Simulation summary

r2SCAN meta-GGA predicts that the silicon-fluorine pair (Si_{Y}–F_{O}) in C-type yttria (charge -1, C1 symmetry, local vibrational mode: the highest of 2, mainly a stretch of O-Si) (remark: its lab check passed, but had no case like this) has a harmonic vibrational frequency of 753 1/cm, a harmonic frequency with the defect's ²⁸Si replaced by ³⁰Si of 746 1/cm and a harmonic frequency ω with an O atom 1.71 Å away from the defect's Si labeled as ¹⁸O instead of ¹⁶O of 729 1/cm. DFT (PBEsol) predicts that the band of the Si-O stretch of OH bonded to Si (mixed with the motion of the slab's own bonds; the higher in wavenumber of 2 such; one mode per cell) at the reacting site before the step O-H* + O-Si(nPr)Cl2* → (O)2Si(nPr)Cl* + HCl (earlier: Si(nPr)Cl3 binds at O-H and loses Cl as HCl) on amorphous SiO2 with 4.1 OH per nm² (1.5 nm² cell) (remark: such values missed their lab check in r2SCAN+rVV10; one small patch, and a learned potential made the glass) has a harmonic frequency of 964 1/cm. PBEsol at r2SCAN's lattice gives N on O's site next to N on O's site in cubic Sc2O3 (Ia-3) (charge +2, C2 symmetry, local vibrational mode: the only one, mainly a stretch of N-N) (remark: its lab check passed, but had no case like this) a harmonic vibrational frequency of 1455 1/cm. rev-vdW-DF2 gives the band of the C-C stretch of CH bonded to two C and Ru (mixed with the bend of CH bonded to two C and Ru; the higher in wavenumber of 2 such; 2 modes per cell) at the reacting site after the step RuCp2 → Ru(C5H5)* + C5H5* on pristine Ta(110) (cell covering 1.2 square nanometres) (remark: such values missed their lab check in r2SCAN+rVV10; the product may have lower forms) a mean harmonic wavenumber weighted by IR intensity of 1333 1/cm. RPBE at r2SCAN's lattice predicts that a vacancy of P next to interstitial H in zinc-blende InP (F-43m) (charge +2, C3v symmetry, local vibrational mode: the highest of 2, mainly a stretch of In-H) has a harmonic vibrational frequency (64-site supercell, single k-point) of 1246 1/cm. HSE06 hybrid DFT gives the hydrogen-vacancy pair (H_{i}–V_{W}) in 2H-tungsten disulfide (2H polytype, at the measured lattice, charge -1, Cs symmetry, local vibrational mode: the 2nd highest of 3, a bend or wag of H across its bond to S) (remark: the ground state's spin is unsure) a harmonic vibrational frequency of 713 1/cm. r2SCAN+rVV10 gives the band of the bend of SiH bonded to three Si (4 modes per cell) beside the reacting site before the step Ga(CH3)3(g) → Ga(CH3)2* + CH3* (at two bonded surface atoms (bare Si and bare Si)) on otherwise hydrogen-terminated Si(110) surface (cell covering 1.3 square nanometres) a mean harmonic wavenumber weighted by IR intensity of 630 1/cm and a harmonic vibrational frequency upon H-to-D isotopic substitution of 470 1/cm. r2SCAN+rVV10 gives the band of the Si-H stretch of SiH2 bonded to two O (2 modes per cell) at the reacting site after the step O-SiH2(NHtBu)* + H2O → O-SiH2(OH)* + tBuNH2 (earlier: SiH2(NHtBu)2 binds at O-H and loses NHtBu as tBuNH2) on amorphous InGaZnO4 with 6.9 OH per nm² (1.2 nm² cell) (remark: such values missed their lab check in r2SCAN+rVV10; one small patch, and a learned potential made the glass; the product may have lower forms) a mean harmonic wavenumber weighted by IR intensity of 2222 1/cm, a Morse-estimated fundamental ν01 of 2146 1/cm and a harmonic vibrational frequency upon H-to-D isotopic substitution of 1598 1/cm. r2SCAN+rVV10 predicts that the band of the Hf-O stretch of OH bonded to Hf and Zr (one mode per cell) at the reacting site after the step O-H* + ZrCl4 → O-ZrCl3* + HCl on hydroxylated (-111) face of monoclinic-phase HfO2 with singly coordinated OH at 2.3 nm⁻² and bridging OH at 2.3 nm⁻² (cell covering 1.3 square nanometres) (remark: such values missed their lab check in r2SCAN+rVV10; the product may have lower forms; less sure, as it couples to atoms that were held) has a harmonic frequency of 438 1/cm and a harmonic vibrational frequency upon H-to-D isotopic substitution of 426 1/cm. rev-vdW-DF2 predicts that the band of the antisymmetric C-H stretch of CH3 bonded to O (4 modes per cell) at the reacting site after the step O-H* + SiPh(OMe)3 → O-SiPh(OMe)2* + MeOH on hydroxylated α-Al2O3(0001) with a bridging OH density of 15.3 nm⁻² (cell covering 1.4 square nanometres) (remark: such values missed their lab check in r2SCAN+rVV10; the product may have lower forms) has a mean harmonic wavenumber weighted by IR intensity of 2983 1/cm. rev-vdW-DF2 gives the band of the rock of NH2 bonded to Si (2 modes per cell) at the reacting site before the step N-HfCl(NH2)2* + NH3 → N-Hf(NH2)3* + HCl (earlier: HfCl4 binds at N-H and loses Cl as HCl, then NH3 replaces the grafted group's Cl with NH2, releasing HCl (twice)) on (0001)-oriented β-Si3N4 with 6.0 NH2 and 6.0 NH surface species per nm² (cell covering 1.5 square nanometres) (remark: such values missed their lab check in r2SCAN+rVV10) a mean harmonic wavenumber weighted by IR intensity of 895 1/cm. rev-vdW-DF2 gives the band of the symmetric Ru-O stretch of O bonded to three Ru and Ti (the higher in wavenumber of 2 such; one mode per cell) at the reacting site after the step TiCl4 → TiCl3* + Cl* on Ru(0001) surface with a (2×2) overlayer of O in hcp hollows at 0.25 ML coverage (cell covering 1.0 square nanometres) (remark: such values missed their lab check in r2SCAN+rVV10; the product may have lower forms) a harmonic frequency of 364 1/cm. RPBE at r2SCAN's lattice gives magnesium on the silicon site (Mg_{Si}) in 4H-silicon carbide (4H polytype, charge +1, C3v symmetry, local vibrational mode: the 3rd highest of 3, mostly of atoms other than the defect's Mg, in a phonon gap) (remark: its lab check passed, but had no case like this) a harmonic vibrational frequency of 639 1/cm. r2SCAN meta-GGA gives Li on Ga's site next to Sn on Ga's site in wurtzite GaN (P63mc) (charge -1, Cs symmetry, local vibrational mode: the 6th highest of 9, mainly a stretch of N-Li, in a phonon gap) (remark: its lab check passed, but had no case like this) a harmonic vibrational frequency of 500 1/cm, a harmonic mode frequency ω (defect Li as ⁶Li instead of ⁷Li) of 502 1/cm and a harmonic vibrational frequency with one ¹⁴N atom 2.03 Å from the defect's Li replaced by ¹⁵N of 492 1/cm. r2SCAN+rVV10 predicts that the band of the bend of SH bonded to Ge (the higher in wavenumber of 2 such; one mode per cell) at the reacting site before the step S-H* + HfCl4 → S-HfCl3* + HCl on Ge(100)-(2×1), with one SH and one H on each dimer, and every SH on the same side of the row (1.3 nm² cell) has a harmonic frequency of 752 1/cm and a harmonic vibrational frequency upon H-to-D isotopic substitution of 545 1/cm. r2SCAN meta-GGA predicts that the silicon-carbon pair (Si_{Zr}–C_{O}) in m-zirconium dioxide (charge -2, at a 4-fold site of O, C1 symmetry, local vibrational mode: the 2nd highest of 2) (remark: its lab check passed, but had no case like this; the structure may be metastable in r2SCAN; may lie within the host's longitudinal optical band) has a harmonic vibrational frequency of 852 1/cm, a harmonic frequency with the defect's ²⁸Si replaced by ³⁰Si of 849 1/cm, a harmonic vibrational wavenumber after ¹²C → ¹³C isotopic substitution of the defect's C of 837 1/cm and a harmonic frequency ω with an O atom 1.66 Å away from the defect's Si labeled as ¹⁸O instead of ¹⁶O of 824 1/cm. rev-vdW-DF2 gives the band of the bend of CH bonded to two C and two Mo (mixed with the C-C stretch of CH bonded to two C and two Mo; the 5th highest in wavenumber of 7 such; 2 modes per cell) at the reacting site after the step RuCp2 → Ru(C5H5)* + C5H5* on pristine Mo(110) (cell covering 1.1 square nanometres) (remark: such values missed their lab check in r2SCAN+rVV10; the product may have lower forms) a mean harmonic wavenumber weighted by IR intensity of 901 1/cm. RPBE at r2SCAN's lattice predicts that the hydrogen-yttrium pair (H_{i}–Y_{La}) in A-lanthana (charge -1, Cs symmetry, local vibrational mode: the highest of 4) has a harmonic vibrational frequency (70-site supercell, single k-point) of 986 1/cm. DFT (PBEsol) predicts that the band of the C-H stretch of CH bonded to two C and Cu (4 modes per cell) at the reacting site after the step RuCp2 → Ru(C5H5)* + C5H5* on bare Cu(111) (0.9 nm² cell) (remark: such values missed their lab check in r2SCAN+rVV10; the product may have lower forms) has a mean harmonic wavenumber weighted by IR intensity of 3104 1/cm.